Computed values

According to DFT (r2SCAN), B on Si's site with added H near the interface of nitrided SiO2 on the polar faces of 4H-SiC (3.7 Å into the 4H-SiC from interface 1, the Si face, (0001), of 4H-SiC against nitrided SiO2) (remark: one site in one model; this method missed its lab check) has a C-H bond length (charge state 0) of 1.108 Å, a harmonic C-H stretch wavenumber (charge state 0) of 2856 cm-1, an anharmonic C-H stretch wavenumber (charge state 0) of 2711 cm-1, a harmonic C-D stretch wavenumber (charge state 0) of 2097 cm-1 and an anharmonic C-D stretch wavenumber (charge state 0) of 2018 cm-1.